{"formula": "tungsten(VI) oxide", "sg": "Cc", "xc": "PBE0", "calculated smallest direct gap [eV]": 5.41, "volumetric mass density [g/cm3]": 5.74, "E_hull (compound itself excluded from the hull) [meV per atom]": 21, "experiment": "WO3 (P21/c): smallest direct gap = 3.5 eV (direct optical gap, photoelectrochemical); WO3 (monoclinic, P21/c): density = 7.2 g/cm³"}
{"formula": "hafnium oxysulfide", "sg": "P2_13", "case": "temperature: 300", "xc": "r2SCAN meta-GGA", "LTC in the direction of easiest heat flow at 300 K from the phonon Boltzmann equation at the r2SCAN level [W/mK]": 9.09, "isotropic average of the lattice thermal conductivity tensor at 300 K without isotopic disorder (phonon Boltzmann equation, r2SCAN meta-GGA) [W/mK]": 9.18, "Γ_4ph/Γ_total of heat-carrying phonons at 300 K (r2SCAN, BTE) [%]": 2.6, "r2SCAN BTE mean free path Λ50 at 50% thermal conductivity accumulation at 300 K [nm]": 55.6, "κph,a (300 K, r2SCAN BTE) [W/mK]": 9.09, "r2SCAN lattice thermal conductivity κL in the b direction at 300 K from the phonon Boltzmann equation [W/mK]": 9.09}
{"formula": "Na5SrNbP4", "sg": "Cmc2_1", "case": "temperature: 300", "xc": "r2SCAN meta-GGA", "LTC in the direction of easiest heat flow at 300 K from the phonon Boltzmann equation at the r2SCAN level [W/mK]": 1.55, "isotropic average of the lattice thermal conductivity tensor at 300 K without isotopic disorder (phonon Boltzmann equation, r2SCAN meta-GGA) [W/mK]": 1.34, "Γ_4ph/Γ_total of heat-carrying phonons at 300 K (r2SCAN, BTE) [%]": 6.7, "r2SCAN BTE mean free path Λ50 at 50% thermal conductivity accumulation at 300 K [nm]": 25.4, "κph,a (300 K, r2SCAN BTE) [W/mK]": 1.11, "r2SCAN lattice thermal conductivity κL in the b direction at 300 K from the phonon Boltzmann equation [W/mK]": 1.36}
{"formula": "vanadyl phosphate", "sg": "C2", "case": "temperature: 300", "xc": "r2SCAN+U", "r2SCAN+U Boltzmann-transport lattice thermal conductivity κl along the highest-κ direction at 300 K [W/mK]": 9.31, "average κL at 300 K without isotope scattering (r2SCAN+U, phonon BTE) [W/mK]": 7.22, "four-phonon scattering fraction for heat-carrying modes at 300 K from the Boltzmann transport equation with r2SCAN+U [%]": 16.7, "MFP above which phonons contribute half of κL at 300 K from the Boltzmann transport equation with r²SCAN+U [nm]": 8.8, "a-axis lattice thermal conductivity κ_lat at 300 K (r2SCAN+U, phonon BTE) [W/mK]": 8.55, "κ_lat,b (300 K, BTE, r²SCAN+U) [W/mK]": 3.91}